Calculated properties

rhombohedral lithium tantalate, migration of the O vacancy, q=+2 by RPA+ on HSE06's orbitals (remark: not checked against measurements) -> migration barrier (one hop, over the shortest distance, 2.72 Å) 0.98 eV
m-hafnia, N in an interstitial position (N(i)) by HSE06 (remark: N_i can rearrange into a lower defect) -> metastable transition level above valence band (-1/-2) 4.48 eV, metastable transition level below conduction band (-1/-2) 1.21 eV
CuGa2AsTe2 in I-4m2, No. 119, (1 0 0) slab, CuGa2AsTe2 termination above CuGa2AsTe2 by r²SCAN+rVV10 -> filled surface states above valence top 0.43 eV, tensile surface stress averaged over directions 0.6 N/m
ZnTe (zinc telluride), complex formed by Cl substituting for Te and a vacant Zn site (Cl(Te)–Va(Zn)) by HSE06 (remark: the host may rearrange around Cl_Te(-1)) -> binding energy (positive if they attract) (Fermi level at the conduction band's bottom) 0.31 eV
TiRuSi in Pnma, No. 62, (1 0 0) slab, Ti termination above Ru by r2SCAN -> work function 3.16 eV
AsTe in Fm-3m, No. 225, (1 0 0) slab, AsTe termination above AsTe by r²SCAN+rVV10 -> tensile surface stress averaged over directions 0.3 N/m
gamma-cobalt metavanadate, (0 1 0) slab, 3 O termination above V, from the bulk band edges by HSE06 -> ionization energy 7.93 eV
3C-silicon carbide in F-43m, No. 216, Ta substituting for Si (Ta(Si)), optimal growth conditions for forming the defect by r²SCAN with HSE06 band edges (remark: further charges may be stable) -> formation energy with Fermi level in mid gap 2.71 eV
BaY2O4 in Pnma, Mg on Y's site, site 4c at 0.07 0.25 0.39, in the growth that favours it most by r²SCAN with HSE06 band edges (remark: further charges may be stable) -> formation energy with Fermi level at valence band top (charge +1) 1.17 eV, formation energy with Fermi level at valence band top (charge 0) 2.16 eV, formation energy with Fermi level at valence band top (charge -1) 3.09 eV
Ba2BiScO6 in Fm-3m, (100) surface, ending in BiScO4 over Ba2O2 and, on the other side, ending in Ba2O2 over BiScO4 by r2SCAN -> mean surface energy 1.11 J/m², filled surface states above valence top 0.31 eV, empty surface states below conduction bottom 1.24 eV, mean tensile surface stress averaged over directions 1.5 N/m
Ruddlesden-Popper SrLa2Al2O7 in I4/mmm, No. 139, Si substituting for Al (Si(Al)) by HSE06 (remark: further charges may be stable) -> transition level above valence band (+1/0) 4.35 eV, transition level below conduction band (+1/0) 0.02 eV
brownmillerite Sr2In2O5 in Ima2, In vacancy, site 4b at 0.25 0.56 0.03 by r²SCAN with HSE06 band edges -> transition level above valence band (+1/0) 0.08 eV, transition level below conduction band (+1/0) 2.23 eV, transition level above valence band (-2/-3) 1.45 eV, transition level below conduction band (-2/-3) 0.86 eV